Simulation summary

| Formula | System | Method | Remark | Defect segregation energy, E$_{seg}$, from the CoSi$_2$ bulk to the boundary (negative for attraction) [eV] |
|---|---|---|---|---|
| diffusion of the pair of substitutional S and a vacancy on Si sites along the coincidence interface of Si-terminated CoSi2(111) with β-Si3N4(0001) | matched at 4:1 surface cells, rotated by 0°, Si3N4 strained by -1.2% and -1.2% | PBEsol | the same calculation in r2SCAN missed its lab check; an idealized interface; depends on the coverage, as the cell is narrow | -0.65 |
| diffusion of the pair of substitutional S and a vacancy on Si sites along the Σ3 (112)[1-10] symmetric tilt grain boundary in fluorite CoSi2 | - | r2SCAN | not checked against measurements | -0.90 |
| diffusion of the interstitial C along the coincidence interface of Si-terminated CoSi2(111) with bcc Ta(110) | 5:8 interface supercell, azimuthal rotation 24.7°, misfit strain of 0.5% and -1.5% taken up by Ta | RPBE | the same calculation in r2SCAN missed its lab check; an idealized interface; the defect probably lies lower away from the interface; the defect's lowest form includes an antisite, and might come apart; some host atoms leave their sites in the lowest form | -2.95 |